First-principles data

Q: What does r²SCAN give for Mn at the coincidence-site interface joining Ir(111) to TiN(001) (substituting on the most open Ir site, one solute atom per 1.02 nm², matched at 16:11 surface cells, rotated by 4.3°, TiN strained by 3.6% and 0.3%) (remark: not checked against measurements; an idealized interface, with no sites tried inside the TiN)?
A: The segregation energy from a substitutional site in bulk Ir (negative if bound) is -0.06 eV.

Q: What does r²SCAN give for Zn at the Σ5 (310)[001] symmetric tilt grain boundary in fcc Ir (substituting on the most compressed Ir site, one solute atom per 0.94 nm²) (remark: this method missed its lab check)?
A: The segregation energy from a substitutional site in bulk Ir (negative if bound) is 0.04 eV.

Q: What does RPBE give for Ti at the coincidence interface of Ir(111) with bcc Ta(110) (one solute atom per 0.77 nm², matched at 6:5 surface cells, rotated by 19.5°, Ta strained by 0.8% and -1.3%) (remark: not checked against measurements; an idealized interface, with no sites tried inside the Ta)?
A: The segregation energy from a substitutional site in bulk Ir (negative if bound) (most stable site) is 0.10 eV.

Q: What does r²SCAN give for cobalt at the coincidence-lattice interface between Ir(111) and the N-terminated (0001̄) face of wurtzite-structure AlN (substituting on the most compressed Ir site, one solute atom per 0.77 nm², matched at 4:3 surface cells, rotated by 30°, AlN strained by 1% and 1%) (remark: not checked against measurements; an idealized interface, with no sites tried inside the AlN)?
A: The segregation energy from a substitutional site in bulk Ir (negative if bound) is 0.31 eV.

Task: estimate the r²SCAN result for Cu at the Ir/α-Al₂O₃ coincidence phase boundary, (111) plane of Ir against the Al-terminated (0001) plane of α-Al₂O₃ (most stable interstitial site, one solute atom per 0.77 nm², matched at 3:1 surface cells, rotated by 30°, Al2O3 strained by -1.1% and -1.1%) (remark: not checked against measurements; an idealized interface, with no sites tried inside the Al2O3; the cell's two interfaces act on each other across the thin layer).
Answer: segregation energy from a substitutional site in bulk Ir (negative if bound) 0.80 eV

Task: estimate the r²SCAN result for tungsten at the coherent Ir(111)//Ru(0001) interphase boundary (substituting for Ir 3.3 Å from the interface plane, one solute atom per 0.77 nm², matched at 1:1 surface cells, rotated by 0°, Ru strained by 0.5% and 0.5%) (remark: not checked against measurements; an idealized interface, with no sites tried inside the Ru).
Answer: segregation energy from a substitutional site in bulk Ir (negative if bound) 0.18 eV